We ran GW (G₀W₀@HSE06) on orthorhombic C4H11NO2Te (Pmn21, #31) and found that its calculated band gap is 6.16 eV.

We ran HSE06+D3 on monoclinic CH8AsN3O4 (P21/c, #14) (under an applied pressure of 4 GPa) and found that its longest distance from N to its first shell of neighbours is 1.016 Å and its change in volume is -13.13 %.